Relaxed structures from a DFT study of these cases:
- an N vacancy with added O near the interface of HfO2 on GaN(0001)
- an N vacancy near the interface of HfO2 on GaN(0001)

They can include metastable forms and reference structures, such as a clean host or a free molecule. Learned potentials proposed many of the starting structures, and made any amorphous part.

A periodic cell (Ga75H4Hf36N74O74, net moment 1 μB), relaxed in r2SCAN:
263
Lattice="11.4785 0 0 -0.4415 11.47 0 0.3635 -0.1144 23.3649" pbc="T T T"
N 6.717 0.421 0.072
N 8.944 2.606 0.071
N 5.773 3.381 0.072
N 2.562 3.979 0.107
N 10.976 4.729 0.136
N 4.891 6.38 0.111
N 1.834 7.028 0.13
N 10.25 7.874 0.09
N 0.995 10.255 0.104
N 0.569 1.596 0.168
N 6.999 8.636 0.2
N 4.164 9.348 0.206
N 8.008 5.638 0.262
N 9.327 10.93 0.314
N 3.667 0.981 0.36
Ga 4.366 4.57 0.714
Ga 0.555 8.431 0.693
Ga 8.816 9.079 0.71
Ga 8.481 0.849 0.774
Ga 10.728 2.917 0.804
Ga 7.543 3.79 0.773
Ga 1.258 5.266 0.792
Ga 9.834 6.11 0.817
Ga 5.838 10.079 0.833
Ga 2.798 10.598 0.757
Ga 5.392 1.63 0.862
Ga 2.244 2.205 0.889
Ga 6.629 6.86 0.938
Ga 3.554 7.608 0.879
Ga -0.339 11.392 0.974
N 8.466 0.766 2.743
N 7.57 3.818 2.748
N 4.439 4.576 2.714
N 0.511 8.396 2.7
N 8.88 9.139 2.714
N 5.376 1.545 2.797
N 2.265 2.261 2.825
N 10.674 3.006 2.779
N 1.353 5.322 2.758
N 9.773 6.104 2.773
N 6.662 6.858 2.843
N 3.575 7.623 2.811
N 5.825 9.979 2.79
N 2.727 10.672 2.752
N -0.378 11.42 2.873
Ga 6.709 0.278 3.42
Ga 3.606 0.984 3.403
Ga 8.898 2.539 3.402
Ga 5.792 3.339 3.391
Ga 2.692 4.062 3.397
Ga 11.08 4.804 3.404
Ga 8.017 5.59 3.424
Ga 4.885 6.334 3.421
Ga 1.794 7.108 3.392
Ga 10.22 7.898 3.372
Ga 7.129 8.669 3.403
Ga 4.055 9.424 3.393
Ga 0.978 10.144 3.414
Ga 9.306 10.915 3.402
Ga 0.501 1.752 3.458
N 5.796 3.317 5.349
N 10.21 7.887 5.346
N 6.699 0.246 5.365
N 3.595 0.998 5.358
N 0.495 1.765 5.4
N 8.893 2.532 5.368
N 2.699 4.069 5.359
N 11.086 4.82 5.37
N 8.008 5.594 5.377
N 4.909 6.353 5.37
N 1.81 7.116 5.364
N 7.129 8.651 5.363
N 4.045 9.414 5.353
N 0.949 10.164 5.371
N 9.321 10.928 5.36
Ga 11.531 -0.03 5.993
Ga 8.46 0.741 6.008
Ga 5.368 1.518 5.968
Ga 2.271 2.279 5.992
Ga 10.653 3.044 6.028
Ga 7.566 3.807 5.997
Ga 4.463 4.574 5.997
Ga 1.37 5.329 6.002
Ga 9.775 6.107 6.007
Ga 6.676 6.873 6.004
Ga 3.588 7.635 5.978
Ga 0.483 8.389 6.001
Ga 8.889 9.152 6.019
Ga 5.808 9.927 5.991
Ga 2.716 10.681 5.989
N 11.531 -0.018 7.948
N 5.376 1.503 7.91
N 2.271 2.291 7.942
N 4.463 4.576 7.944
N 3.59 7.636 7.947
N 5.803 9.92 7.941
N 2.706 10.682 7.939
N 8.464 0.724 7.961
N 10.664 3.049 7.997
N 7.569 3.8 7.952
N 1.368 5.343 7.98
N 9.77 6.102 7.971
N 6.67 6.877 7.968
N 0.475 8.388 7.971
N 8.892 9.155 7.981
Ga 3.609 1.01 8.534
Ga 5.784 3.284 8.547
Ga 1.825 7.134 8.505
Ga 6.686 0.227 8.58
Ga 0.521 1.752 8.595
Ga 8.885 2.506 8.578
Ga 2.705 4.071 8.602
Ga 7.998 5.596 8.586
Ga 4.902 6.351 8.594
Ga 7.122 8.667 8.628
Ga 4.044 9.425 8.579
Ga 0.932 10.185 8.569
Ga 9.349 10.929 8.642
Ga 11.084 4.845 8.651
Ga 10.188 7.874 8.65
N 6.691 0.216 10.524
N 3.626 1.013 10.454
N 8.875 2.475 10.545
N 5.772 3.275 10.474
N 2.702 4.096 10.548
N 7.968 5.588 10.534
O 1.864 7.21 10.482
N 4.032 9.436 10.533
N 0.925 10.174 10.504
N 0.549 1.751 10.564
N 11.066 4.837 10.644
N 4.864 6.355 10.561
N 10.187 7.857 10.616
N 7.112 8.684 10.581
N 9.371 10.929 10.609
Ga 7.527 3.778 11.037
Ga 2.35 2.276 11.123
Ga 10.655 3.009 11.075
Ga 6.666 6.897 11.136
Ga 2.693 10.723 11.081
Ga 8.433 0.67 11.17
Ga 5.379 1.502 11.159
Ga 4.486 4.543 11.203
Ga 3.634 7.691 11.191
Ga 0.433 8.45 11.176
Ga 11.574 -0.027 11.274
Ga 9.694 6.097 11.339
Ga 8.87 9.157 11.347
Ga 5.775 9.96 11.264
Ga 1.381 5.292 11.367
O 10.617 2.798 12.935
O 7.549 3.655 12.893
H 8.862 9.227 12.898
O 2.523 10.952 12.871
O 5.363 1.281 12.957
O 2.51 2.249 12.996
O 4.914 4.268 13.007
O 6.406 6.918 12.971
O 3.392 7.846 13.04
O 0.663 8.621 13.004
O 0.334 0.067 13.139
O 8.312 0.613 13.094
O 2.332 5.17 13.076
O 9.152 6.192 13.106
O 5.646 9.944 13.118
Hf 1.553 6.948 13.846
Hf 8.834 2.462 13.909
Hf 0.744 1.93 13.987
Hf 3.909 0.801 14.141
Hf 6.603 5.14 14.068
Hf 5.134 8.068 14.185
Hf 1.237 10.153 14.356
Hf 3.605 4.414 14.548
Hf 6.895 11.084 14.633
O 11.456 5.897 14.655
O 4.818 6.114 14.676
O 8.84 4.127 15.049
Hf 9.47 6.187 15.039
O 6.821 9.001 14.963
O 1.874 0.78 15.175
O 1.553 3.374 15.226
O 3.093 10.433 15.178
O 10.445 1.876 15.381
O 5.579 0.37 15.53
O 7.747 1.702 15.519
O 4.018 2.466 15.498
O 2.45 5.935 15.467
O 1.43 8.247 15.467
O 7.473 6.357 15.622
O 5.939 4.109 15.697
O 11.317 10.154 15.802
O 8.55 10.71 15.865
O 4.295 8.396 16.129
O 9.704 7.93 16.231
Hf 0.733 4.91 16.32
Hf 10.707 0.179 16.666
Hf 5.983 2.216 16.672
Hf 7.822 8.81 16.651
O 9.998 5.22 16.834
Hf 9.345 3.135 16.905
Hf 4.212 10.408 16.859
Hf 2.508 2.185 17.039
Hf 2.973 7.165 17.011
O 6.257 10.156 17.125
Hf 0 8.588 17.179
O 2.459 4.315 17.349
O 4.632 5.849 17.305
Hf 6.654 5.479 17.413
O 7.49 3.473 17.538
O 0.701 6.566 17.516
O 0.832 1.183 17.563
O 11.401 3.586 17.605
O 3.536 0.495 17.724
O 6.862 7.509 17.93
O 2.031 8.904 17.878
O 9.78 1.438 18.035
O 4.428 2.818 18.119
O 10.635 10.211 18.189
O 6.097 0.891 18.313
O 8.211 9.556 18.66
Hf 3.821 4.725 18.806
Hf 10.413 5.631 18.835
O 8.432 5.815 18.77
O 4.438 9.807 18.84
O 3.066 6.72 19.074
O 10.436 7.662 19.116
Hf 11.515 2.26 19.191
Hf 6.391 10.555 19.151
O 2.113 2.727 19.328
O 5.863 4.861 19.251
Hf 4.325 1.149 19.617
O 10.054 3.731 19.613
Hf 7.929 7.581 19.713
Hf 2.858 8.931 19.721
Hf 9.653 10.473 19.944
O 11.399 0.568 20.322
O 8.363 0.167 20.415
O 6.453 8.922 20.442
O 2.362 10.726 20.36
O 5.717 0.055 20.726
O 5.552 2.503 20.686
O 1.351 5.126 20.728
O 1.355 7.898 20.847
O 3.897 4.696 20.959
O 9.044 8.747 21.006
O 10.049 5.907 21.05
O 4.005 7.921 21.125
Hf 6.146 4.409 21.162
O 6.901 6.456 21.174
O 11.179 9.862 21.232
O 2.955 1.495 21.329
O 11.649 2.863 21.282
O 7.927 3.418 21.259
Hf 10.845 7.832 21.294
Hf 2.117 3.344 21.433
Hf 2.637 6.437 21.419
Hf 7.095 1.331 21.484
Hf 1.445 -0.054 21.611
Hf 9.972 3.936 21.652
Hf 5.787 8.023 22.054
H 8.264 5.763 22.636
H 3.981 0.972 22.706
H 9.792 10.821 22.667

A periodic cell (Ga75H4Hf36N74O74, charge -1), relaxed in r2SCAN:
263
Lattice="11.4785 0 0 -0.4415 11.47 0 0.3635 -0.1144 23.3649" pbc="T T T"
N 6.707 0.422 0.062
N 8.942 2.606 0.081
N 5.762 3.389 0.07
N 2.557 3.981 0.1
N 10.97 4.729 0.138
N 4.881 6.39 0.119
N 1.825 7.023 0.124
N 10.243 7.869 0.081
N 0.987 10.253 0.105
N 0.559 1.599 0.179
N 6.991 8.638 0.201
N 4.152 9.353 0.2
N 7.997 5.64 0.264
N 9.317 10.931 0.303
N 3.661 0.983 0.376
Ga 4.359 4.577 0.71
Ga 0.542 8.427 0.69
Ga 8.811 9.078 0.698
Ga 8.469 0.851 0.772
Ga 10.723 2.92 0.816
Ga 7.53 3.792 0.77
Ga 1.247 5.263 0.79
Ga 9.822 6.108 0.813
Ga 5.825 10.083 0.831
Ga 2.789 10.602 0.764
Ga 5.384 1.638 0.857
Ga 2.233 2.207 0.893
Ga 6.619 6.86 0.944
Ga 3.543 7.616 0.877
Ga -0.351 11.396 0.969
N 8.441 0.773 2.739
N 7.544 3.826 2.745
N 4.413 4.586 2.712
N 0.488 8.401 2.695
N 8.857 9.147 2.704
N 5.354 1.556 2.795
N 2.242 2.271 2.827
N 10.65 3.014 2.786
N 1.329 5.329 2.754
N 9.747 6.109 2.77
N 6.638 6.866 2.846
N 3.55 7.633 2.809
N 5.801 9.988 2.787
N 2.703 10.681 2.755
N 11.076 11.426 2.867
Ga 6.683 0.289 3.421
Ga 3.582 0.996 3.407
Ga 8.87 2.548 3.403
Ga 5.764 3.35 3.395
Ga 2.667 4.073 3.402
Ga 11.056 4.814 3.408
Ga 7.99 5.596 3.428
Ga 4.858 6.342 3.423
Ga 1.768 7.115 3.395
Ga 10.194 7.904 3.367
Ga 7.106 8.678 3.404
Ga 4.03 9.432 3.395
Ga 0.952 10.151 3.413
Ga 9.281 10.922 3.399
Ga 0.478 1.758 3.459
N 5.752 3.336 5.349
N 10.171 7.9 5.335
N 4.007 9.428 5.349
N 6.658 0.265 5.362
N 3.558 1.015 5.362
N 0.46 1.775 5.397
N 8.848 2.546 5.365
N 2.657 4.085 5.357
N 11.048 4.835 5.369
N 7.965 5.605 5.377
N 4.869 6.364 5.367
N 1.772 7.128 5.362
N 7.093 8.664 5.362
N 0.912 10.176 5.364
N 9.284 10.94 5.353
Ga 11.494 -0.019 5.994
Ga 8.423 0.753 6.006
Ga 5.328 1.54 5.979
Ga 2.231 2.3 6.004
Ga 10.612 3.054 6.022
Ga 7.518 3.819 6.009
Ga 4.415 4.589 6.012
Ga 1.33 5.343 6.017
Ga 9.732 6.122 6.005
Ga 6.631 6.884 6.011
Ga 3.551 7.649 5.981
Ga 0.441 8.403 5.999
Ga 8.855 9.164 6.021
Ga 5.77 9.945 5.987
Ga 2.676 10.696 5.99
N 11.484 -0.006 7.942
N 5.325 1.536 7.917
N 2.217 2.323 7.95
N 3.546 7.659 7.938
N 5.757 9.948 7.929
N 2.654 10.701 7.934
N 8.418 0.735 7.952
N 10.608 3.055 7.976
N 7.502 3.815 7.962
N 4.391 4.598 7.952
N 1.307 5.367 7.986
N 9.706 6.125 7.959
N 6.609 6.894 7.971
N 0.415 8.409 7.957
N 8.852 9.168 7.979
Ga 3.553 1.034 8.531
Ga 1.775 7.165 8.5
Ga 6.638 0.256 8.577
Ga 0.468 1.765 8.593
Ga 8.831 2.521 8.574
Ga 5.705 3.324 8.596
Ga 11.01 4.854 8.64
Ga 7.94 5.612 8.59
Ga 4.837 6.36 8.618
Ga 7.074 8.692 8.613
Ga 4 9.448 8.574
Ga 0.881 10.197 8.577
Ga 9.303 10.945 8.646
Ga 2.641 4.107 8.665
Ga 10.142 7.882 8.664
N 3.561 1.039 10.442
O 1.828 7.348 10.411
N 6.638 0.26 10.516
N 8.807 2.48 10.526
N 5.655 3.347 10.52
N 7.879 5.609 10.535
N 4.003 9.485 10.522
N 0.87 10.192 10.511
N 0.482 1.752 10.552
N 2.59 4.143 10.607
N 10.913 4.828 10.586
N 4.783 6.383 10.578
N 10.145 7.852 10.642
N 7.066 8.724 10.554
N 9.321 10.941 10.612
Ga 7.44 3.781 11.035
Ga 5.311 1.554 11.135
Ga 2.279 2.31 11.11
Ga 10.589 3.011 11.062
Ga 6.581 6.938 11.088
Ga 2.643 10.752 11.066
Ga 8.381 0.692 11.168
Ga 3.575 7.741 11.161
Ga 0.408 8.453 11.194
Ga 11.528 -0.021 11.292
Ga 9.596 6.085 11.343
Ga 8.822 9.167 11.341
Ga 5.741 10.006 11.251
Ga 4.323 4.643 11.438
Ga 1.171 5.349 11.457
O 5.324 1.347 12.929
O 10.653 2.747 12.925
O 7.711 3.665 12.864
O 6.455 7.044 12.923
H 8.827 9.22 12.894
O 2.551 10.91 12.869
O 2.464 2.169 12.964
O 3.451 7.898 13.029
O 0.752 8.496 13.004
O 8.319 0.625 13.101
O 5.255 4.37 13.085
O 5.699 10.023 13.114
O 0.334 -0.017 13.159
O 2.956 5.198 13.174
O 9.021 6.114 13.161
Hf 1.749 6.763 13.767
Hf 8.892 2.454 13.919
Hf 0.769 1.857 13.991
Hf 6.9 5.292 13.968
Hf 3.917 0.796 14.121
Hf 5.171 8.177 14.158
Hf 1.32 10.032 14.343
O 0.086 5.823 14.63
Hf 6.964 11.086 14.659
Hf 4.06 4.571 14.771
O 5.126 6.28 14.784
O 6.886 9.008 14.939
O 8.91 4.127 15.059
Hf 9.629 6.19 15.072
O 3.196 10.377 15.136
O 1.96 0.723 15.172
O 1.458 3.221 15.336
O 10.455 1.824 15.398
O 5.628 0.379 15.506
O 4.105 2.487 15.506
O 2.543 5.857 15.506
O 1.531 8.166 15.461
O 7.806 1.689 15.556
O 6.094 4.144 15.628
O 7.647 6.423 15.692
O -0.055 10.128 15.822
O 8.617 10.66 15.873
O 9.791 7.934 16.221
O 4.356 8.405 16.163
Hf 0.806 4.854 16.325
Hf 6.029 2.208 16.649
Hf 7.852 8.72 16.628
Hf 10.748 0.131 16.657
O 10.057 5.205 16.83
Hf 4.277 10.422 16.842
Hf 9.38 3.105 16.913
Hf 2.531 2.145 16.988
Hf 2.997 7.194 16.974
O 6.325 10.138 17.098
O 4.617 5.692 17.195
Hf 0.063 8.557 17.195
O 2.454 4.227 17.398
Hf 6.687 5.456 17.365
O 7.526 3.462 17.547
O 0.753 6.537 17.516
O 0.854 1.177 17.565
O 3.556 0.459 17.707
O 11.408 3.621 17.694
O 6.833 7.479 17.939
O 2.048 8.897 17.887
O 9.825 1.407 18.043
O 4.479 2.804 18.105
O 10.668 10.183 18.2
O 6.1 0.848 18.27
O 8.238 9.491 18.648
O 8.482 5.808 18.748
Hf 3.831 4.705 18.797
Hf 10.47 5.574 18.839
O 4.477 9.767 18.816
O 3.161 6.723 19.023
O 10.505 7.617 19.118
Hf 6.416 10.522 19.13
Hf 11.541 2.223 19.196
O 5.886 4.886 19.224
O 2.202 2.617 19.354
Hf 4.314 1.161 19.579
O 10.041 3.676 19.639
Hf 7.933 7.544 19.701
Hf 2.901 8.908 19.708
Hf 9.67 10.434 19.935
O 2.362 10.693 20.341
O 8.369 0.13 20.398
O 11.387 0.55 20.358
O 6.468 8.907 20.444
O 1.439 5.086 20.635
O 5.72 0.042 20.69
O 5.563 2.491 20.656
O 1.39 7.852 20.827
O 3.949 4.679 20.966
O 9.063 8.703 20.989
Hf 6.159 4.395 21.129
O 10.093 5.864 21.053
O 4.022 7.889 21.129
O 6.916 6.439 21.184
O 11.203 9.822 21.211
O 11.693 2.873 21.279
O 7.928 3.385 21.261
Hf 10.872 7.798 21.271
O 2.976 1.443 21.371
Hf 2.162 3.309 21.417
Hf 2.666 6.412 21.428
Hf 7.09 1.3 21.457
Hf 1.46 -0.088 21.606
Hf 9.977 3.902 21.655
Hf 5.803 8.013 22.056
H 8.25 5.76 22.637
H 3.962 0.97 22.721
H 9.778 10.836 22.655

A periodic cell (Ga75H4Hf36N74O74, net moment 1 μB), relaxed in r2SCAN:
263
Lattice="11.4785 0 0 -0.4415 11.47 0 0.3635 -0.1144 23.3649" pbc="T T T"
N 6.718 0.411 0.081
N 8.942 2.591 0.067
N 5.78 3.356 0.073
N 2.565 3.966 0.1
N 10.975 4.72 0.138
N 4.899 6.363 0.096
N 1.835 7.019 0.123
N 10.251 7.867 0.089
N 0.996 10.245 0.106
N 0.565 1.576 0.168
N 7.002 8.626 0.198
N 4.168 9.336 0.203
N 8.012 5.626 0.259
N 9.326 10.917 0.323
N 3.666 0.967 0.354
Ga 4.371 4.552 0.706
Ga 0.556 8.423 0.693
Ga 8.816 9.069 0.716
Ga 8.481 0.836 0.781
Ga 10.728 2.901 0.799
Ga 7.546 3.777 0.775
Ga 1.261 5.255 0.784
Ga 9.835 6.104 0.817
Ga 5.842 10.069 0.834
Ga 2.798 10.584 0.753
Ga 5.39 1.61 0.871
Ga 2.242 2.191 0.88
Ga 6.632 6.849 0.932
Ga 3.559 7.593 0.869
Ga -0.34 11.375 0.979
N 7.573 3.803 2.75
N 4.442 4.557 2.704
N 1.354 5.304 2.749
N 0.509 8.381 2.697
N 8.878 9.124 2.718
N 2.727 10.656 2.746
N 8.466 0.751 2.75
N 5.375 1.526 2.803
N 2.263 2.242 2.819
N 10.674 2.989 2.775
N 9.773 6.09 2.771
N 6.665 6.843 2.837
N 3.578 7.606 2.8
N 5.827 9.963 2.789
N -0.379 11.404 2.877
Ga 6.71 0.259 3.426
Ga 3.603 0.965 3.403
Ga 8.9 2.523 3.406
Ga 5.793 3.321 3.39
Ga 2.694 4.043 3.388
Ga 11.079 4.788 3.397
Ga 8.017 5.576 3.425
Ga 4.888 6.316 3.409
Ga 1.794 7.092 3.38
Ga 10.219 7.882 3.373
Ga 7.128 8.652 3.407
Ga 4.056 9.409 3.385
Ga 0.98 10.129 3.413
Ga 9.306 10.899 3.409
Ga 0.5 1.736 3.458
N 5.798 3.295 5.348
N 2.703 4.045 5.348
N 1.809 7.097 5.345
N 10.205 7.868 5.345
N 4.043 9.399 5.342
N 6.698 0.224 5.37
N 3.594 0.974 5.359
N 0.492 1.746 5.402
N 8.895 2.512 5.373
N 11.082 4.802 5.363
N 8.007 5.578 5.381
N 4.911 6.33 5.353
N 7.124 8.632 5.369
N 0.949 10.147 5.368
N 9.32 10.909 5.367
Ga 8.458 0.722 6.013
Ga 5.365 1.496 5.968
Ga 2.271 2.256 5.984
Ga 10.655 3.03 6.032
Ga 7.567 3.788 5.994
Ga 4.466 4.557 5.988
Ga 1.371 5.311 5.982
Ga 9.776 6.089 6.01
Ga 6.669 6.853 6.006
Ga 3.588 7.616 5.953
Ga 0.485 8.368 5.992
Ga 8.886 9.132 6.023
Ga 5.8 9.905 5.998
Ga 2.714 10.656 5.994
Ga 11.09 11.419 5.998
N 5.372 1.477 7.911
N 2.272 2.256 7.935
N 7.57 3.78 7.949
N 4.471 4.556 7.938
N 1.37 5.304 7.947
N 3.606 7.619 7.899
N 0.466 8.37 7.949
N 2.701 10.652 7.947
N 11.529 -0.039 7.957
N 8.458 0.705 7.968
N 10.662 3.035 8.011
N 9.77 6.083 7.982
N 6.66 6.853 7.974
N 8.882 9.134 7.987
N 5.788 9.897 7.952
Ga 3.607 0.977 8.534
Ga 5.788 3.259 8.536
Ga 1.839 7.112 8.549
Ga 6.68 0.199 8.585
Ga 0.522 1.731 8.593
Ga 8.882 2.487 8.579
Ga 2.71 4.041 8.559
Ga 11.1 4.837 8.644
Ga 7.99 5.577 8.581
Ga 4.88 6.341 8.596
Ga 10.195 7.862 8.65
Ga 7.11 8.644 8.63
Ga 4.027 9.381 8.592
Ga 0.926 10.148 8.576
Ga 9.343 10.909 8.644
N 6.679 0.178 10.533
N 3.628 0.973 10.459
N 5.784 3.239 10.465
N 2.741 4.022 10.508
N 7.95 5.568 10.531
N 0.909 10.156 10.523
N 0.549 1.742 10.568
N 8.875 2.462 10.55
N 4.817 6.34 10.579
N 10.159 7.854 10.618
N 7.083 8.658 10.584
N 3.986 9.372 10.56
N 9.358 10.913 10.614
N 11.095 4.84 10.674
Ga 7.526 3.759 11.045
Ga 2.358 2.225 11.13
Ga 10.651 2.999 11.075
Ga 6.636 6.876 11.142
Ga 2.682 10.692 11.1
Ga 8.42 0.652 11.176
Ga 5.379 1.47 11.162
Ga 4.506 4.505 11.164
Ga 11.555 -0.029 11.28
Ga 1.428 5.149 11.294
Ga 9.668 6.093 11.312
Ga 3.545 7.64 11.271
Ga 0.35 8.493 11.264
Ga 5.744 9.92 11.282
Ga 8.832 9.143 11.351
O 1.644 7.058 11.451
O 10.606 2.814 12.933
O 7.518 3.65 12.905
H 8.827 9.224 12.9
O 2.502 10.979 12.884
O 5.366 1.265 12.964
O 2.511 2.298 13.012
O 4.839 4.238 12.982
O 6.417 6.889 12.982
O 0.318 0.1 13.141
O 8.311 0.618 13.098
O 2.118 5.134 13.058
O 9.199 6.211 13.08
O 3.442 7.909 13.149
O 0.51 8.691 13.113
O 5.655 9.925 13.139
Hf 1.562 7.043 13.82
Hf 8.826 2.473 13.914
Hf 0.719 1.945 13.993
Hf 6.528 5.103 14.091
Hf 3.909 0.818 14.161
Hf 5.188 8.039 14.226
Hf 1.227 10.195 14.389
Hf 3.459 4.381 14.456
O 11.451 5.984 14.643
Hf 6.891 11.1 14.639
O 4.768 6.057 14.654
O 8.883 4.136 15.045
Hf 9.45 6.215 15.018
O 6.858 9.026 14.981
O 1.862 0.807 15.18
O 1.521 3.4 15.229
O 3.092 10.472 15.2
O 10.455 1.887 15.383
O 2.432 5.961 15.419
O 5.58 0.398 15.545
O 7.751 1.718 15.519
O 3.999 2.508 15.478
O 1.473 8.281 15.47
O 7.446 6.349 15.585
O 5.998 4.104 15.757
O 11.32 10.172 15.835
O 8.561 10.755 15.879
O 4.322 8.409 16.139
O 9.705 7.955 16.233
Hf 0.716 4.966 16.3
Hf 10.718 0.207 16.686
Hf 6.002 2.233 16.695
Hf 7.855 8.869 16.674
O 9.998 5.266 16.825
Hf 9.365 3.166 16.905
Hf 4.215 10.423 16.869
Hf 2.981 7.173 16.991
Hf 2.521 2.228 17.051
O 6.261 10.189 17.14
Hf 0.004 8.605 17.197
O 2.464 4.368 17.327
O 4.66 5.885 17.307
Hf 6.68 5.488 17.417
O 0.718 6.598 17.511
O 0.841 1.228 17.565
O 7.527 3.474 17.57
O 11.4 3.651 17.628
O 3.548 0.528 17.727
O 6.906 7.528 17.916
O 2.051 8.927 17.869
O 9.798 1.469 18.046
O 4.434 2.845 18.112
O 10.643 10.23 18.211
O 6.115 0.926 18.341
O 8.218 9.595 18.676
Hf 3.832 4.757 18.79
Hf 10.423 5.633 18.841
O 8.443 5.818 18.782
O 4.443 9.849 18.856
O 3.067 6.742 19.06
O 10.441 7.67 19.112
Hf 11.524 2.289 19.198
Hf 6.398 10.585 19.171
O 2.126 2.769 19.315
O 5.872 4.876 19.251
Hf 4.335 1.162 19.626
O 10.057 3.741 19.631
Hf 7.943 7.595 19.712
Hf 2.865 8.949 19.715
Hf 9.656 10.505 19.964
O 11.415 0.59 20.322
O 8.368 0.196 20.437
O 6.459 8.934 20.44
O 2.365 10.737 20.37
O 5.722 0.078 20.747
O 5.55 2.526 20.692
O 1.339 5.15 20.722
O 1.357 7.925 20.841
O 3.891 4.722 20.948
O 9.05 8.763 21.006
O 10.054 5.922 21.055
O 4.011 7.93 21.116
Hf 6.149 4.432 21.16
O 6.913 6.47 21.168
O 11.174 9.884 21.248
O 2.953 1.513 21.321
O 11.667 2.882 21.288
O 7.928 3.445 21.269
Hf 10.848 7.847 21.295
Hf 2.135 3.369 21.416
Hf 2.631 6.457 21.408
Hf 7.096 1.362 21.508
Hf 1.448 -0.039 21.621
Hf 9.98 3.95 21.663
Hf 5.792 8.028 22.048
H 8.268 5.752 22.633
H 3.994 0.96 22.701
H 9.794 10.806 22.676
